Simulation summary

According to harmonic transition-state theory on optB88-vdW//rev-vdW-DF2, the reaction CHNH2* → CNH2* + H* on Co/Si-terminated CoSi(100) (remark: the same calculation in rev-vdW-DF2 missed its lab check on barriers) has a log10 of the forward rate constant in s⁻¹ (200 °C) of 5.1, a log10 of the forward rate constant in s⁻¹ (300 °C) of 6.6, a log10 of the forward rate constant in s⁻¹ (400 °C) of 7.7 and a log10 of the backward rate constant in s⁻¹ (300 °C, per site at unit coverages) of 10.5.